- γ-InSe (R3m), Bi on Se's site, on the 3a site with 3 In neighbours at a mean 2.65 Å: r²SCAN+rVV10 distance from the Bi atom to its nearest neighbour, In (charge 0) 2.84 Å, displacement of the Bi atom from the lattice site (charge 0) 0.44 Å, distance from the Bi atom to its nearest neighbour, In (charge -1) 2.84 Å, displacement of the Bi atom from the lattice site (charge -1) 0.50 Å